With r2SCAN meta-GGA, we obtain for CsCa3O (space group Cmcm) (remark: the magnetic order is undecided) a magnetic moment per atom of 0.00 μ_B/atom.
Calculations on MgGa3Te4 (space group P-3m1) with r2SCAN meta-GGA yield a shear modulus μ of 20 GPa and an E of 49 GPa.
With r2SCAN meta-GGA, we obtain for Mn3Co4Si (space group I4/mmm) a mean E_vac for a set of vacancies of 2.12 eV.
With r2SCAN meta-GGA, we obtain for ZnSc3GaAl2O10 (space group P2_1/c) a crystal density of 4.43 g cm⁻³, a formation energy with respect to competing phases of 37 meV/atom and a cohesive energy of 6.22 eV/atom.